First-principles data

When the band of the bend of OH bonded to Si (mixed with the Si-O stretch of OH bonded to Hf and Si; motion of the slab's own bonds; one mode per cell) at the reacting site after the step O-Hf(OMe)3* + H2S → O-Hf(OMe)2(SH)* + MeOH (earlier: Hf(OMe)4 monomer binds at O-H and loses OMe as MeOH) on (101) surface of α-cristobalite SiO₂ with 4.9 Q³ silanols/nm² (cell area 1.6 nm²) is calculated with rev-vdW-DF2 (remark: such values missed their lab check in r2SCAN+rVV10; the product may have lower forms; less sure, as it couples to atoms that were held), the harmonic frequency is 828 cm⁻¹. When cation-codoped polar orthorhombic HfO₂ containing Al (6.25% of cation sites) and Mo (3.12% of cation sites) (at zero stress, one Hf₂₉Al₂MoO₆₄ SQS realization, spatially uniform switching, roles of polar and spacer layers exchanged) is calculated with r2SCAN+rVV10 (remark: this method missed its lab check; real films switch at far lower fields), the intrinsic Ec from the steepest slope of the path (forward) is 10.0 MV/cm and the intrinsic switching field from the maximum slope of the energy path, backward is 10.0 MV/cm. When the Pdᵢ defect in cubic CeO₂ is calculated with hybrid DFT (HSE06) (remark: a lower state may be missing; less sure for a partly filled d or f shell; r2SCAN misplaces the host's 4f levels; the host's gap may be too narrow; this method missed its lab check), the trap level Et − Ev (0/1−) is 3.10 eV and the trap depth Ec − Et (0/1−) is 0.53 eV. We ran PBEsol on r2SCAN+rVV10 geometries on Ruddlesden-Popper Sr5Ti4O13 with 4 Pb for Sr in 2 formula units (lowest arrangement found, stress-free, space group P-1, the ideal Ruddlesden-Popper cell's axes a ≤ b) (remark: this method missed its lab check) and found that its aa component of the electronic dielectric tensor is 6.74, its clamped-ion permittivity along the b axis is 6.24 and its high-frequency relative permittivity parallel to the c axis is 6.60. We ran HSE06-D3(BJ)//r2SCAN+rVV10 on the reaction O-H* + SiH2(NEt2)2 → O-SiH2(NEt2)* + HNEt2 (first ligand exchange) on hydroxylated m-HfO₂(1̄11) with 2.3 terminal and 2.3 bridging OH groups per nm² (1.31 nm² surface cell) (remark: r2SCAN+rVV10 missed its lab check on barriers; a barrierless path may exist; a higher saddle may lie on the way; a lower path may exist; the reference surface relaxed to a lower form) and found that its forward reaction barrier from the adsorbed state is 0.40 eV and its transition-state energy relative to the separated reactants is -1.12 eV. We ran hybrid DFT (HSE06) on the Zn_Y defect in cubic Y₂O₃ (charge -2, spin 1/2, on the Y site with 6 O at a mean 2.28 Å, about C1 symmetry, nucleus: O with 1 Zn at 2.07 Å and 3 Y at 2.23 to 2.30 Å, 2.07 Å from the atom with the most spin) (remark: this charge is never the stable one) and found that its spin-up minus spin-down p occupation in the atom's PAW sphere is 0.053 electrons. We ran optB88-vdW//rev-vdW-DF2 on the elementary step CH₃OH* → CH₂OH* + H* on CO-covered Ru(0001) with 9.8 preadsorbed CO per nm² (surface cell area 1.02 nm²) (remark: the same calculation in rev-vdW-DF2 missed its lab check on clean surfaces' barriers; any barrier to entering the layer is left out) and found that its energy of the activated complex relative to the reactant in the gas phase is 0.18 eV. We ran PBEsol ΔSCF on HSE06 geometries on a Ge atom (bonded to 3 Si at 2.38 to 2.48 Å; 0.0 Å from the defect's centre; 0.4 Å into the Si0.75Ge0.25 from the interface) at a Ge dangling bond (backed by three Si) (charge -1; 0.4 Å into the Si0.75Ge0.25 from the interface) in a stack of SiO2 on relaxed Si0.75Ge0.25(001) (remark: atoms' shifts narrowly missed their lab check; one small model of the interface; the alloy is an ordered stand-in) and found that its Ge 2p XPS peak shift towards higher binding energy from the mean peak position inside defect-free Si₀.₇₅Ge₀.₂₅ is -1.15 eV, its initial-state term of the Ge 2p XPS chemical shift, measured from the mean peak position within the Si₀.₇₅Ge₀.₂₅ layer of the defect-free model is -1.32 eV and its contribution of final-state effects to the germanium 2p XPS peak shift from the mean position inside the Si₀.₇₅Ge₀.₂₅ without the defect is 0.17 eV.